Simulation summary

Formula, System, Theory, Remark, "r(O–Y) for the newly formed bond, product [Å]"
(010) surface of YF3, "ligand transfer F* + Hhfac → hfac* + HF, which hands hfac to a top Y atom (originally bonded to 8 F), 1.66 nm² cell", r2SCAN+rVV10, the product has a lower form, 2.42